[r²SCAN] B2 MnPd (space group Pm-3m) (remark: not the ground state): lattice parameter a = 3.111 Å, D_calc = 8.901 g/cc, average nearest-neighbour interatomic distance = 2.694 Å, smallest first-neighbour distance of manganese = 2.694 Å, d_max from Mn to its first coordination shell = 2.694 Å [measured: a = 3.16 Å (β, CsCl type, approximate)]
[GGA-PBEsol] Sc3GaAl2N6 (space group P3m1): wavenumber of the lowest-lying optical phonon at the Brillouin zone centre (negative if imaginary) = 75.41 cm^-1, ε∞ (isotropic average) = 6.067, long-wavelength index of refraction (isotropic average) = 2.463, optical anisotropy Δn (ne − no) = -0.004
[GAM] CdHg2ZnTe4 (space group P-4m2): wavenumber of the lowest-lying optical phonon at the Brillouin zone centre (negative if imaginary) = 15.89 cm^-1
[r²SCAN+rVV10] MoN2F4 (space group P-1): lattice parameter a = 3.263 Å, b = 4.477 Å, c lattice constant = 7.582 Å, D_calc = 3.028 g/cc, average nearest-neighbour interatomic distance = 1.686 Å, smallest first-neighbour distance of nitrogen = 1.093 Å
[r²SCAN+rVV10] AuGeSiP3 (space group Cm), same cell size and shape as AgGeSiP3: DOS within ~0.2 eV of EF = 0.097 states/eV per atom
[GGA-PBEsol] Mg5Ag (space group R32): intrinsic resistivity at 300 K = 5.4 uOhm cm
[LDA] Li2LaAlO4 (space group I-42m): mean atomic volume = 10.9 Å³ per atom
[SevenNet-l3i5+D3(BJ) (machine-learned potential)] MgBi2Te4 (space group R-3m), +3.6% shear strain between [0001] and [1-100]: wavenumber of the lowest-lying optical phonon at the Brillouin zone centre (negative if imaginary) = 29.51 cm^-1
[r²SCAN] Cu2CdPbS2Se2 (space group Fmm2) (remark: without LO-TO splitting): highest optical phonon frequency at Γ = 273 cm^-1
[HSE] Mg7ZnSn4 (space group P-43m), on the lattice of Mg7ZnGe4: calculated energy gap = 0.00 eV
[M06] OsSb2 (space group Pnnm): calculated minimum vertical band gap = 2.162 eV
[r²SCAN] YZrN2 (space group C2/m): lattice parameter a = 5.760 Å, b = 3.325 Å, c lattice constant = 5.819 Å, D_calc = 6.571 g/cc, average nearest-neighbour interatomic distance = 2.332 Å, average distance between Zr and its 6 nearest neighbours = 2.301 Å
[MACE-MPA-0 (machine-learned potential)] Ga2AlP2Sb (space group Imm2): mean atomic volume = 23.5 Å³ per atom
[r²SCAN+D3(BJ)-ATM] RbTaF6 (space group Fm-3m), uniaxial strain ∥ [001]: +2%, transverse dimensions constant (remark: without LO-TO splitting): highest optical phonon frequency at Γ = 692 cm^-1
[HSE] HfFe4Pd (space group F-43m): DOS within ~0.2 eV of EF = 0.456 states/eV per atom, DOS spin polarization near EF = -26.63 %, largest single-site spin moment (m_max) = 2.997 μ_B
[HSE] CuGa3As2Se2 (space group P-4m2), at 4.5 GPa: wavenumber of the lowest-lying optical phonon at the Brillouin zone centre (negative if imaginary) = 55.00 cm^-1